Computed values

| Formula | Case | Theory | Remark | Result |
|---|---|---|---|---|
| amorphous In-Ga-Zn oxide (In:Ga:Zn = 5:1:6) | Zn atom (bonded to 4 O at 1.89 to 2.07 Å), defect-free, quenched sample 2 | r2SCAN | such values missed their lab check; a learned potential made the glass | ⁶⁷Zn quadrupole coupling constant (C_Q) 34.2 MHz; electric field gradient asymmetry parameter 0.67 |
| amorphous In-Ga-Zn oxide (In:Ga:Zn = 1:3:2) | Zn atom (bonded to 4 O; 3.43 Å from the defect) at interstitial H (charge -1; as H on metal; nearest metals Zn at 1.8 Å, In at 1.8 Å, Ga at 2.6 Å, Zn at 2.9 Å and Zn at 3.0 Å) | HSE06 on r²SCAN geometries | such values missed their lab check; a learned potential made the glass; usually not the lowest form at this charge | ⁶⁷Zn quadrupole coupling constant (C_Q) 26.3 MHz |
| In-Zn-O in the amorphous phase (In:Zn at. ratio 1:3) | Zn atom (bonded to 4 O; 2.34 Å from the defect) at an O vacancy holding one H (charge +1; as H on metal; the missing O was bonded to 1 In and 3 Zn; nearest metals In at 1.9 Å, Zn at 2.0 Å, Zn at 2.0 Å, Zn at 2.3 Å and Zn at 3.4 Å) | r2SCAN | such values missed their lab check; a learned potential made the glass; includes a lasting rearrangement of the glass | ⁶⁷Zn quadrupole coupling constant (C_Q) 23.4 MHz; electric field gradient asymmetry parameter 0.11 |
| amorphous-phase InGaZnO₄ | Zn atom (bonded to 5 O; 3.51 Å from the defect) at an O vacancy (charge +2; the missing O was bonded to 1 In, 2 Ga and 1 Zn; nearest metals Ga at 2.3 Å, In at 2.4 Å, Ga at 2.5 Å, Ga at 2.8 Å and Zn at 2.9 Å) | LAK on r²SCAN geometries | such values missed their lab check; a learned potential made the glass; the sign means little, as η is near 1 | ⁶⁷Zn quadrupole coupling constant (C_Q) 20.2 MHz |
| amorphous indium gallium zinc oxide with an atomic ratio of In:Ga:Zn = 1:1:2 | Zn atom (bonded to 4 O; 2.57 Å from the defect) at interstitial H (charge +1; as a hydroxyl; nearest metals Ga at 2.5 Å, Zn at 2.6 Å, Zn at 2.6 Å, Ga at 2.7 Å and In at 2.7 Å) | r2SCAN | such values missed their lab check; a learned potential made the glass; the sign means little, as η is near 1 | ⁶⁷Zn quadrupole coupling constant (C_Q) 12.4 MHz; electric field gradient asymmetry parameter 0.94 |
| amorphous indium gallium zinc oxide with an atomic ratio of In:Ga:Zn = 2:2:1 | Zn atom (with a share of the trapped electrons; neighbours O at 1.98, 1.98 and 2.01 Å; nearest metal In at 2.62 Å; 5.42 Å from the defect) at interstitial H (charge -1; as a hydroxyl; nearest metals In at 2.6 Å, In at 2.8 Å, In at 2.9 Å, Ga at 3.0 Å and In at 3.1 Å) | r2SCAN | such values missed their lab check; a learned potential made the glass; the structure isn't a minimum in HSE06; metals trap two of the electrons, and in HSE06 such forms are almost never as stable as charge +1; includes a lasting rearrangement of the glass | ⁶⁷Zn quadrupole coupling constant (C_Q) 6.7 MHz; electric field gradient asymmetry parameter 0.69 |
| amorphous indium gallium zinc oxide with an atomic ratio of In:Ga:Zn = 2:1:1 | Zn atom (bonded to 4 O; 3.39 Å from the defect) at an O vacancy holding one H (charge +1; as H on metal; the missing O was bonded to 3 In and 1 Zn; nearest metals In at 1.9 Å, In at 2.5 Å, Zn at 2.6 Å, In at 2.7 Å and In at 3.3 Å) | r2SCAN | such values missed their lab check; a learned potential made the glass; includes a lasting rearrangement of the glass | ⁶⁷Zn quadrupole coupling constant (C_Q) 9.9 MHz; electric field gradient asymmetry parameter 0.85 |
| amorphous indium gallium zinc oxide with an atomic ratio of In:Ga:Zn = 1:2:1 | Zn atom (neighbours O at 1.96, 2.00 and 2.00 Å; H at 1.64 Å; nearest metal Zn at 2.89 Å; 1.64 Å from the defect) at an O vacancy holding two H (charge 0; as two H on metals; the missing O was bonded to 1 Ga and 3 Zn; nearest metals Zn at 1.7 Å, Zn at 1.9 Å, Zn at 1.9 Å, Ga at 2.4 Å and In at 3.5 Å) | LAK on r²SCAN geometries | such values missed their lab check; a learned potential made the glass; includes a lasting rearrangement of the glass | ⁶⁷Zn quadrupole coupling constant (C_Q) 17.3 MHz; electric field gradient asymmetry parameter 0.82 |